Simulation summary

| crystal | space group | case | functional | remark | result |
|---|---|---|---|---|---|
| an extra Ta atom in amorphous W4N | - | relaxed from the largest voids, mean over sites | RPBE on r²SCAN geometries | not checked against measurements; a learned potential made the glass | solution energy (against bulk Ta) 0.42 eV |
| nickel disilicide (NiSi2) | Fm-3m | O at a vacancy trap on the Si sublattice, 1 Si and 2 Ni around the O atom, energy to form the vacancy counted, O2 gas as the O source, removed Si placed in a pure Si reservoir | RPBE on rescaled r²SCAN geometries | not checked against measurements | solution energy (without zero-point energy) -0.42 eV; solution energy (with zero-point energy from r2SCAN) -0.39 eV |
| Al3O3N glass | - | one triplet O2 molecule, site of lowest insertion energy in one supercell, nearest atom of the unperturbed glass 2.13 Å from its center, tightest contact O–Al 2.28 Å | PBE0-D3(BJ) on r²SCAN+rVV10 geometries | not checked against measurements; a learned potential made the glass; bonds of the glass change; the search can miss sites where the gas takes an electron or reacts; the gas is partly an ion, which semilocal DFT favours | solution energy (from the free gas, negative if bound) 1.67 eV |
| tantalum disilicide (TaSi2) | P6222 | substitutional vanadium impurity at the Si site, chemical-potential range limited by precipitation of the pure elements or by vacancies forming spontaneously, without other compounds as competing phases | optB86b-vdW on r²SCAN geometries | not checked against measurements | solution energy (Ta-rich, V from bulk V) 0.63 eV; solution energy (Si-rich, V from bulk V) 1.31 eV |
| an extra Rh atom in borophosphosilicate glass with three B and two P to 14 Si | - | charge +2, Fermi level at mid-gap, mean over cells' lowest sites | DD-PBE0 on r²SCAN geometries | not checked against measurements; the glass is a bond-switching model | solution energy (against a free Rh atom) -0.94 eV |
| Zr | P63/mmc | V on Zr's site | PBEsol on r²SCAN geometries | not checked against measurements | solution energy (against bulk V) 1.09 eV |
| cobalt disilicide (CoSi2) | Fm-3m | P at a vacancy trap on the Co sublattice, P coordinated by 8 Si, vacancy formation energy included, P from PH3 releasing H2, removed Co referenced to elemental Co | r²SCAN+rVV10 on rescaled r²SCAN geometries | not checked against measurements | solution energy (without zero-point energy) 1.26 eV; solution energy (with zero-point energy from r2SCAN) 1.07 eV |
| Ti2AlC | P63/mmc | substitutional Mg impurity at the Ti site | optB86b-vdW on r²SCAN geometries | not checked against measurements | solution energy (against bulk Mg and bulk Ti) 2.47 eV |
| Ti2AlN | P63/mmc | Sn on Al's site | PBEsol on r²SCAN geometries | not checked against measurements | solution energy (against bulk Sn and bulk Al) -0.06 eV |
| Sc2O3 glass | - | one He atom, site of lowest insertion energy in one supercell, nearest atom of the unperturbed glass 2.19 Å from its center, tightest contact He–O 2.31 Å | r²SCAN on r²SCAN+rVV10 geometries | not checked against measurements; a learned potential made the glass | solution energy (from the free gas, negative if bound) 0.68 eV |
| niobium carbide (NbC) | Fm-3m | substitutional Sc impurity at the Nb site | optB86b-vdW on r²SCAN geometries | not checked against measurements | solution energy (against bulk Sc and bulk Nb) -0.83 eV |
| copper dialuminide (CuAl2) | I4/mcm | substitutional Ca impurity at the Cu site, chemical-potential range limited by precipitation of the pure elements or by vacancies forming spontaneously, without other compounds as competing phases | RPBE on r²SCAN geometries | not checked against measurements | solution energy (Cu-rich, Ca from bulk Ca) 2.76 eV; solution energy (Al-rich, Ca from bulk Ca) 2.30 eV |
| gold (Au) | Fm-3m | interstitial N atom, lowest-energy site, N coordinated by 4 Au, N from NH3 with H2 released | PBEsol on rescaled r²SCAN geometries | the same calculation in r2SCAN missed its lab check on heats of solution | solution energy (without zero-point energy) 4.86 eV; solution energy (with zero-point energy from r2SCAN) 4.44 eV |
| single interstitial Na atom in a-Cu50Zr50 | - | seeded in the largest open-volume sites and relaxed, site-averaged | RPBE on r²SCAN geometries | not checked against measurements; a learned potential made the glass | solution energy (against bulk Na) 1.88 eV; solution energy at the easiest hop's saddle (against bulk Na) 2.88 eV |
| NbB2 | P6/mmm | Ir on Nb's site | r2SCAN | not checked against measurements; the ideal crystal is unstable in this method | solution energy (against bulk Ir and bulk Nb) 3.51 eV |
| an extra Ir atom in amorphous Ta3N5 | - | charge +1, Fermi level at mid-gap, mean over cells' lowest sites | r2SCAN | not checked against measurements; a learned potential made the glass | solution energy (against bulk Ir) 0.35 eV; solution energy (against a free Ir atom) -6.75 eV |
| tungsten (W) | Pm-3n | interstitial Mn atom | RPBE on r²SCAN geometries | not checked against measurements | solution energy (against bulk Mn) 4.73 eV |
| WO3 glass | - | one N2 molecule, site of lowest insertion energy in one supercell, nearest atom of the unperturbed glass 2.48 Å from its center, tightest contact N–W 2.66 Å | r²SCAN+rVV10 | not checked against measurements; a learned potential made the glass; bonds of the glass change; its cells are open ones, with large voids; counted from a lower form of the glass | solution energy (from the free gas, negative if bound) -0.33 eV; zero-point correction to the solution energy 0.05 eV |
| tantalum nitride (TaN) | P-6m2 | substitutional Mg impurity at the Ta site, chemical-potential range limited by precipitation of the pure elements or by vacancies forming spontaneously, without other compounds as competing phases | PBEsol on r²SCAN geometries | not checked against measurements | solution energy (Ta-rich, Mg from bulk Mg) 2.48 eV; solution energy (N-rich, Mg from bulk Mg) -0.19 eV |
| pentatitanium trisilicide (Ti5Si3) | P63/mcm | C at a vacancy trap on the Si sublattice, C coordinated by 6 Ti, vacancy formation energy included, referenced to diamond and elemental Si | r2SCAN | not checked against measurements | solution energy (without zero-point energy) 1.79 eV |
| an extra Pd atom in amorphous Ti47N33O20 | - | relaxed from the largest voids, mean over sites | RPBE on r²SCAN geometries | not checked against measurements; a learned potential made the glass | solution energy (against bulk Pd) 1.44 eV |
| OsAl | Pm-3m | substitutional Y impurity at the Al site, chemical-potential range limited by precipitation of the pure elements or by vacancies forming spontaneously, without other compounds as competing phases | r2SCAN | not checked against measurements | solution energy (Os-rich, Y from bulk Y) 1.33 eV; solution energy (Al-rich, Y from bulk Y) 2.22 eV |
| niobium nitride (NbN) | P-6m2 | substitutional In impurity at the N site, chemical-potential range limited by precipitation of the pure elements or by vacancies forming spontaneously, without other compounds as competing phases | optB86b-vdW on r²SCAN geometries | not checked against measurements | solution energy (Nb-rich, In from bulk In) 9.59 eV; solution energy (N-rich, In from bulk In) 12.26 eV |
| interstitial Fe in a-SiN:H with 20 at.% H | - | charge state -1, E_F at midgap, averaged over the lowest-energy site of each cell | DD-PBE0 on r²SCAN geometries | not checked against measurements; the glass is a bond-switching model; the glass settled further in some cells; this method may prefer other sites | solution energy (against a free Fe atom) -1.29 eV |
| TiAl3 | I4/mmm | Os on Al's site, the lowest of the inequivalent sites, rich limits set by the pure elements or spontaneous vacancies, ignoring other compounds | r2SCAN | not checked against measurements | solution energy (Ti-rich, Os from bulk Os) -0.12 eV; solution energy (Al-rich, Os from bulk Os) 0.46 eV |
| tungsten carbide (WC) | P-6m2 | substitutional Bi impurity at the W site, chemical-potential range limited by precipitation of the pure elements or by vacancies forming spontaneously, without other compounds as competing phases | r2SCAN | not checked against measurements | solution energy (W-rich, Bi from bulk Bi) 8.47 eV; solution energy (C-rich, Bi from bulk Bi) 8.00 eV |
| rhodium aluminide (RhAl) | Pm-3m | substitutional La impurity at the Rh site, chemical-potential range limited by precipitation of the pure elements or by vacancies forming spontaneously, without other compounds as competing phases | PBEsol on r²SCAN geometries | not checked against measurements; may not be converged with the cell's size | solution energy (Rh-rich, La from bulk La) 5.98 eV; solution energy (Al-rich, La from bulk La) 4.04 eV |
| hafnium nitride (HfN) | Fm-3m | interstitial Sb atom | r2SCAN | not checked against measurements; it pushes an atom of N off its site | solution energy (against bulk Sb) 12.58 eV |
| palladium silicide (Pd2Si) | P-62m | substitutional Ge impurity at the Si site, energetically preferred site among the inequivalent ones | RPBE on r²SCAN geometries | not checked against measurements | solution energy (against bulk Ge and bulk Si) 0.36 eV |
| titanium (Ti) | P63/mmc | substitutional Hf atom | optB86b-vdW on r²SCAN geometries | not checked against measurements | solution energy (against bulk Hf) 0.15 eV |
| Ni2Si | Pnma | Ge on Si's site | RPBE on r²SCAN geometries | not checked against measurements | solution energy (against bulk Ge and bulk Si) 0.78 eV |
| zirconium carbide (ZrC) | Fm-3m | substitutional Cd impurity at the Zr site, chemical-potential range limited by precipitation of the pure elements or by vacancies forming spontaneously, without other compounds as competing phases | r2SCAN | not checked against measurements | solution energy (Zr-rich, Cd from bulk Cd) 6.01 eV; solution energy (C-rich, Cd from bulk Cd) 4.86 eV |